First-principles data

Within PBEsol at r²SCAN's lattice, a substitutional C impurity next to the F interstitial in Si (elemental silicon) (charge -1, Cs but nearly C2v symmetry, local vibrational mode: the highest of 3) is found to have a harmonic frequency calculated in the 64-atom host supercell with one k-point of 641 cm-1. Within rev-vdW-DF2, the band of the rock of CH3 bonded to C (mixed with the rock of CH2 bonded to C and N; the 3rd highest in wavenumber of 3 such; one mode per cell) at the reacting site after the step O-H* + Hf(NEtMe)4 → O-Hf(NEtMe)3* + HNEtMe on α-cristobalite SiO$_{2}$(101) surface with 4.9 single silanol groups per nm² (simulation cell of 1.6 nm²) (remark: such values missed their lab check in r2SCAN+rVV10; the product may have lower forms) is found to have a vibrational frequency in the harmonic approximation of 770 cm-1.